{"compound": "Ca₃Ir₂In₂", "space_group": "Pbcm", "method": "r2SCAN", "energy of the cheapest swap of two unlike atoms [eV]": 0.65}
{"compound": "Zr₄Co₂In₅", "space_group": "P2/m", "method": "r2SCAN", "magnetic moment [μB/atom]": 0.00}
{"compound": "AgMg₂InSe₄", "space_group": "Cm", "method": "an optimally tuned hybrid with spin-orbit coupling", "calculated band gap [eV]": 1.68}
{"compound": "Zr₄PtAl(301)", "space_group": "I422", "method": "r2SCAN", "surface energy [J/m2]": 1.92}
{"compound": "Cu2BeSnS4", "space_group": "I-42m", "method": "HSE06", "formation energy [eV/atom]": -0.62}
{"compound": "AuTaO3", "space_group": "C2/m", "method": "r²SCAN+rVV10", "density [g/cm³]": 9.75, "energy above competing phases [meV/atom]": 104, "cohesive energy [eV/atom]": 6.21}
{"compound": "vanadium sesquioxide (V₂O₃)", "space_group": "Ibca", "system": "(111) facet", "method": "r²SCAN+U", "remark": "with the H2O split", "adsorption energy of H2O on a metal or metalloid ion [eV]": -1.17, "adsorption energy of H2O on a metal or metalloid ion less that of NH3 [eV]": -0.05}
{"compound": "BaLaSi₂(010)", "space_group": "Cmcm", "method": "RPBE", "adsorption energy of H by RPBE [eV]": -0.35, "adsorption energy of NH by RPBE [eV]": -0.20, "adsorption energy of H less that of NH by RPBE [eV]": -0.15}
{"compound": "Ta₄C₅", "space_group": "I4/m", "method": "r2SCAN", "density [g/cm³]": 12.02, "cohesive energy [eV/atom]": 7.99, "states at Fermi level [per eV per atom]": 0.266}
{"compound": "Cd₂BeO₃", "space_group": "Cmc2₁", "method": "HSE06", "formation energy [eV/atom]": -1.58}
{"compound": "Ni3Pt13", "space_group": "Amm2", "method": "r2SCAN", "formation energy [eV/atom]": -0.06}
{"compound": "Zr₃SiC₂(0001)", "space_group": "P6₃/mmc", "method": "r2SCAN", "surface energy [J/m2]": 2.22}